Simulation summary

According to PBEsol, tetragonal SrCu₂O₂ [#141] has a computed minimum direct energy gap of 1.759 eV. In the lab, SrCu2O2 (I41/amd) shows a band gap of 3.3 eV (298 K).

At the BEEF-vdW level, cubic Y₂Ni₂O₇ [#227] shows a computed minimum direct energy gap of 0.668 eV.

According to HSE06, hexagonal tungsten diselenide [#187] has a computed minimum direct energy gap of 1.949 eV. Experimentally, WSe2 (2H, P63/mmc) has a smallest direct gap of 1.78 eV (single crystal, 117 K, A exciton series limit, n = 2 to 5, thickness above 200 nm, exciton absorption series).

At the HSE06 level, trigonal Be₃Hg₃SeTe₅ [#156] (uniaxial strain ε = -1% along [0001]) shows a computed minimum direct energy gap of 0.491 eV.

According to r²SCAN, BiSbO4 [Cmc21] has a computed minimum direct energy gap of 3.377 eV.

At the evGW@r2SCAN level, trigonal Cs₂NiTeO₆ [#164] shows a computed minimum direct energy gap of 5.243 eV.

According to HSE06, trigonal LaScAl₂O₆ [#164] has a computed minimum direct energy gap of 5.272 eV and an optical transition energy (median) of 10.92 eV.

According to r2SCAN+D3(BJ), tetragonal NOClF₄ [#108] (under 1 GPa pressure) has a computed minimum direct energy gap of 2.357 eV.

At the HSE06 level, hexagonal CsBaAs [#189] shows a computed minimum direct energy gap of 0.596 eV and a reciprocal of the direction-averaged inverse hole effective mass of 0.355 mₑ.

According to r2SCAN50, tetragonal magnesium acetylide [#136] (-0.75% biaxial strain parallel to (110)) has a computed minimum direct energy gap of 6.548 eV.

According to PBE0, monoclinic Ti₂ZrSnS₈ [#10] has a computed minimum direct energy gap of 1.875 eV.

At the WC level, monoclinic Y₆ScInN₈ [#10] (-1.5% biaxial strain parallel to (100)) shows a computed minimum direct energy gap of 0.397 eV.

According to HSEsol, rhombohedral Mg₂LaTaO₆ [#146] has a computed minimum direct energy gap of 5.865 eV.

At the LDA level, trigonal In₃GaP₃As [#156] (remark: doubtful: the gap is so narrow that the bands may be crossed or inverted) shows a computed minimum direct energy gap of 0.052 eV.

At the GW (G₀W₀@HSE06) level, Pb3SeTe2 [I4/mmm] shows a computed minimum direct energy gap of 0.860 eV and an optical transition energy (median) of 2.561 eV.

According to GW (G₀W₀@r2SCAN), rhombohedral CaZnSeTe [#160] has a computed minimum direct energy gap of 1.461 eV.

According to ωB97X, KYbBr3 [Pm-3m] (+1.5% biaxial strain in the (111) plane) (remark: 4f levels left out) has a computed minimum direct energy gap of 9.539 eV, an energy relative to the unstrained structure of 1.580 meV atom⁻¹ and a mean in-plane stress σ_∥ (positive = tensile) of 0.469 GPa.

At the r²SCAN level, Cd5S3Se2 [Immm] (+1.5% shear strain between [001] and [100]) shows a computed minimum direct energy gap of 0.469 eV.

According to r2SCANh, orthorhombic C₄H₁₆Cl₆N₂Pt [#71] (under 8 GPa pressure) has a computed minimum direct energy gap of 2.985 eV.

According to r²SCAN, Na4Y2ScInS8 [C2/m] (+1% biaxial strain in the (100) plane) has a computed minimum direct energy gap of 1.651 eV.

At the evGW0@r2SCAN level, rhombohedral Ba₃Bi₄O₉ [#155] shows a computed minimum direct energy gap of 2.489 eV.

According to HSE06@PBE, CuPt-ordered GaP₀.₅As₀.₅ (under 1.5 GPa pressure) has a computed minimum direct energy gap of 1.899 eV. In the lab, GaP0.5As0.5 (alloy, F-43m) shows a smallest direct gap of 2.04 eV (polycrystal, 1e+17 carriers per cm³, 300 K, electroreflectance).

According to MN12-SX, monoclinic C₆H₆N₂OSe₂ [#4] has a computed minimum direct energy gap of 2.074 eV.

At the DD-PBE0 level, orthorhombic La₃NbO₇ [#63] (uniaxial strain ε = +2.4% along [010]) shows a computed minimum direct energy gap of 4.934 eV.